Sb_Si defect coordinated to 2 Y and 3 Si at site 3 in plane 1 of Si/a-Y0.33Si0.67 junction sample 2; PET-MAD (a learned potential, unrelaxed); segregation energy E_seg from the bulk: -1.06 eV
oxygen on Y(0001) at +5% strain; PET-MAD (a learned potential); O adsorption energy at 1/4 ML coverage: -7.51 eV; oxygen adsorption energy for the coverage step from 1/4 to 1/2 ML: -7.35 eV; incremental adsorption energy of O from 1/2 to 1 ML coverage: -7.28 eV; frequency of the oxygen vibration normal to the surface at 1/4 ML coverage: 198 cm-1
Pb atom moving along the interfacial Si(II)–O–Si(IV) linkage (across 15, 142° Si–O–Si angle) in Si(001)/SiO2 with interface roughness; r²SCAN (CP2K, on a learned potential's structure); energy change ΔE of the diffusion jump: 0.479 eV; migration barrier: 1.09 eV
Se-for-Si substitution at plane 1, site 1 (4-fold coordinated by Si) in a-Ti0.33Si0.67-on-Si contact sample 3; PET-MAD (a learned potential, unrelaxed); segregation energy E_seg from the bulk: -0.588 eV
substitutional Sb on Ge site 5 of plane 4, with 3 Ge and 1 Si nearest neighbors, in wide sample 6 of an amorphous Ti0.50(Si,Ge)0.50 contact to Si0.5Ge0.5; HSE06 + spin-orbit coupling; segregation energy E_seg from the bulk: -0.81 eV; ΔΦBn: -0.510 eV
Σ5(210) boundary in rhodium with P occupying interstice 1 and C occupying interstice 2; PET-MAD (a learned potential); ΔE_seg per defect: -0.775 eV; grain boundary excess energy: -0.164 J m-2; grain boundary expansion: 1.33 angstrom
Si migration along the O–Ge–O path (Ge substituting for Si⁴⁺) at the Si(110)/SiO2 interface under -0.1% strain (model A, around site 8, Si–O–Si angles of 129° and 153°); HSE06 hybrid DFT; defect formation energy relative to the atom in c-Si: 2.31 eV; energy change ΔE of the diffusion jump: 0.118 eV
a Σ9(114) grain boundary in Cu with O in hole 1; LDA (SIESTA, unrelaxed, basis: double-ζ polarised, mesh ang: 28, transmission mesh ang: 130); specific grain boundary resistance: 0.4847 fΩ m²
Σ5(210) grain boundary in Cu with a vacancy at the tight site in a 2-fold supercell; PET-MAD (a learned potential); ΔE_seg per defect: -1.03 eV; grain boundary excess energy: 1.06 J m-2; grain boundary expansion: 0.282 angstrom
elementary diffusion step of antimony along an O-Si⁴⁺-O linkage in amorphous SiO2 (structure C, around site 60, Si-O-Si bridging angles 131° and 129°); PET-MAD (a learned potential); defect formation energy relative to the atom in c-Si: 3.55 eV; energy change ΔE of the diffusion jump: 0.0342 eV
a Σ19(331) grain boundary in Co with C for its roomy atom; PET-OMATPES (a learned potential); ΔE_seg per defect: -0.734 eV; grain boundary excess energy: 0.506 J m-2; grain boundary expansion: 0.244 angstrom
C-decorated Σ7(123) GB in Mo (interstitial position 3); PET-MAD (a learned potential); ΔE_seg per defect: -1.37 eV; grain boundary expansion: 0.397 angstrom
oxygen on a monolayer of Pt on Pt on Ag(111) at -3.7% strain; the mean of r²SCAN and BEEF-vdW (remark: the structure didn't stay intact); O adsorption energy at 1/4 ML coverage: -1.21 eV; oxygen adsorption energy for the coverage step from 1/4 to 1/2 ML: -0.71 eV; adsorbate-induced work function change at 1/4 ML: 0.18 eV; frequency of the oxygen vibration normal to the surface at 1/4 ML coverage: 447 cm-1; surface–subsurface layer swap energy with adsorbed O: 0.00 eV/atom
Ga_Ge on the film side of the a-Ti0.62(Si,Ge)0.38/Si0.5Ge0.5 interface (site 9, coordinated by 8 Ti and 1 Si, sample 2); PET-MAD (a learned potential, unrelaxed); segregation energy E_seg from the bulk: 0.47 eV
oxygen adsorbed on a single atomic layer of copper over nickel on cobalt (0001) subjected to +1.5% strain; PET-MAD (a learned potential); O adsorption energy at 1/4 ML coverage: -2.41 eV; oxygen adsorption energy for the coverage step from 1/4 to 1/2 ML: -0.96 eV; incremental adsorption energy of O from 1/2 to 1 ML coverage: 0.743 eV; frequency of the oxygen vibration normal to the surface at 1/4 ML coverage: 503 cm-1
Sb-for-Si substitution at plane 2, site 1 (4-fold coordinated by Si) in a-Ti0.50Si0.50-on-Si contact sample 14; PET-MAD (a learned potential, unrelaxed); segregation energy E_seg from the bulk: -0.098 eV
B-for-Si substitution at plane 4, site 4 (4-fold coordinated by Si) in a-Ti0.50Si0.50-on-Si contact sample 1; r²SCAN (our DFT code, on VASP's structure); segregation energy E_seg from the bulk: -0.585 eV; ΔΦBn: 0.520 eV
O-covered Co(0001) under a strain of +1%; PET-MAD (a learned potential); O adsorption energy at 1/4 ML coverage: -4.15 eV; oxygen adsorption energy for the coverage step from 1/4 to 1/2 ML: -3.41 eV; incremental adsorption energy of O from 1/2 to 1 ML coverage: -2.17 eV; frequency of the oxygen vibration normal to the surface at 1/4 ML coverage: 543 cm-1
oxygen on Tc(0001); r²SCAN (our DFT code); O adsorption energy at 1/4 ML coverage: -3.75 eV; oxygen adsorption energy for the coverage step from 1/4 to 1/2 ML: -3.59 eV; adsorbate-induced work function change at 1/4 ML: 0.20 eV; frequency of the oxygen vibration normal to the surface at 1/4 ML coverage: 524 cm-1
Σ11(113) grain boundary in rhodium, modeled in a 3-fold cell with phosphorus replacing the host atom at the small-volume site; PET-MAD (a learned potential); ΔE_seg per defect: -0.0866 eV; grain boundary excess energy: 0.39 J m-2; grain boundary expansion: 0.501 angstrom
a Σ5 twist (100) grain boundary in Ir with Cl for its roomy atom; r2SCAN meta-GGA; ΔE_seg per defect: -1.63 eV; grain boundary excess energy: 0.729 J m-2; grain boundary expansion: 0.751 angstrom; specific grain boundary resistance: 0.7301 fΩ m²
oxygen on a -3% strained molybdenum (110) surface with a layer of technetium just beneath the top atomic layer; HSE06 (our DFT code); O adsorption energy at 1/4 ML coverage: -4.09 eV; oxygen adsorption energy for the coverage step from 1/4 to 1/2 ML: -3.76 eV; adsorbate-induced work function change at 1/4 ML: -0.01 eV
Ge hopping along Si³⁺-O-Si⁴⁺ at a Si(110)/SiO2 interface, model G (across 7: Si-O-Si 130°) at -4.0% strain; PET-MAD (a learned potential); defect formation energy relative to the atom in c-Si: 3.09 eV; energy change ΔE of the diffusion jump: 0.200 eV
Ru (10-15) GB with V_Ru (tight site); LDA (CP2K, on a learned potential's structure); specific grain boundary resistance: 0.716 fΩ m²
Ru (10-13) grain boundary with C at interstitial sites 1, 2 and 3; LDA (SIESTA, unrelaxed, minimal basis); specific grain boundary resistance: 0.5371 fΩ m²
S for Si in plane 1 (site 3, with 6 Ti and 2 Si as neighbours) at a contact of amorphous Ti0.50Si0.50 on Si, sample 11; a tunnelling model on HSE06 + spin-orbit coupling; log10 of the specific contact resistance in Ω cm²: -8.82
oxygen on the (110) face of tungsten after a 1000-langmuir dose of O2 at 250 K; kinetic Monte Carlo on the mean of r²SCAN and BEEF-vdW; θO: 1 ML
wide sample 5 of the contact of amorphous Ti0.50Si0.50 on silicon with Si replaced by As at plane 4, site 1 (4 Si neighbours); r2SCAN meta-GGA; extra volume due to the impurity atom: 0.684 Å^3; energy remaining after the dopant is removed: 0.0017 eV; size of the volume change retained after the dopant is taken out: 0.14 Å^3
a Σ19(331) grain boundary in Cu with S for its roomy atom, in a 2-fold cell; LDA (CP2K, on a learned potential's structure); specific grain boundary resistance: 0.611 fΩ m²
O2 on Ti(0001), with oxygen at 1/4 ML; the mean of r²SCAN and BEEF-vdW; E_act (O2 diss.): 0.00 eV; E_ads(O2, dissociative): -11.3 eV; surface work function (WF) before interaction with the incident O2: 4.37 eV
Tl hopping along O-Si⁴⁺-O at a Si(001)/SiO2 interface, model A (around 28: Si-O-Si 148° and 148°); PET-MAD (a learned potential); energy change ΔE of the diffusion jump: -0.0277 eV; migration barrier: 2.64 eV
F3Si-OCF2CF3 splitting off CF3COF; r²SCAN-D4 (PySCF); activation energy Ea: 1.228 eV; E_rxn: -0.062 eV